Within r2SCAN, a Ga atom (neighbours O at 1.89, 1.89, 1.97 and 2.01 Å; H at 1.62 Å; nearest metal Zn at 2.93 Å; 1.62 Å from the defect) at interstitial H (charge -1; as H on metal; nearest metals Ga at 1.6 Å, Zn at 2.4 Å, Zn at 2.4 Å, Zn at 2.8 Å and In at 3.0 Å) in underdense amorphous InGaZnO<sub>4</sub> of density 5.24 g/cm³ (remark: such values missed their lab check; a learned potential made the glass; usually not the lowest form at this charge) is found to have a C_Q (e²qQ/h) of ⁷¹Ga of -22.2 MHz and a η (EFG) of 0.61.
A Ga atom (bonded to 4 O; 3.84 Å from the defect) at an O vacancy holding one H (charge -1; as H on metal; the missing O was bonded to 3 Ga; nearest metals Ga at 1.8 Å, Ga at 1.9 Å, Ga at 2.4 Å, Ga at 3.3 Å and Ga at 3.6 Å) in amorphous Ga2O3 was studied in r2SCAN (remark: such values missed their lab check; a learned potential made the glass; metals trap two of the electrons, and in HSE06 such forms are almost never as stable as charge +1), where its C_Q (e²qQ/h) of ⁷¹Ga equals 9.4 MHz and its η (EFG) equals 0.66.
A Ga atom (bonded to 4 O at 1.79 to 1.90 Å) in non-crystalline In–Ga–Zn oxide with [In]:[Ga]:[Zn] = 1:3:2 (defect-free, melt-quenched sample 7) was studied in r²SCAN with semicore states (remark: such values missed their lab check; a learned potential made the glass), where its C_Q (e²qQ/h) of ⁷¹Ga equals -21.3 MHz.